First-principles data

Task: estimate the ωB97X-D3(BJ) result for gaseous PtBr (name: platinum monobromide).
Answer: Pt–Br interatomic distance 2.338 Å

Q: What does ωB97X-D3(BJ) give for gaseous PtBr4 (name: platinum tetrabromide) (remark: a ground state's spin is unsure)?
A: The r(Pt-Br) (center to ligand) is 2.354 Å, the smallest bromine–platinum–bromine angle is 90 deg and the widest Br–Pt–Br angle is 180 deg.